4H-SiC (space group P6₃mc) in which Ga replaces 2.08% of the C atoms (1.0×10²¹ cm⁻³), neutral dopants periodically arranged on hexagonal sites (4 Si neighbors, symmetry 3m), undoped lattice constants from r2SCAN, SOC omitted by LAK on r²SCAN geometries (remark: not checked against measurements; another form is close in energy, and other methods may prefer it; the valence band edge is ill-defined) -> theoretical mean energy of the majority-spin Ga p level in the gap (above the valence band edge) 0.71 eV, theoretical bottom of the majority-spin Ga p level in the gap (above the valence band edge) 0.62 eV, theoretical top of the majority-spin Ga p level in the gap (above the valence band edge) 0.81 eV, occupancy of the majority-spin Ga p level in the band gap 100 %, share on Ga of the majority-spin Ga p level in the gap 30 %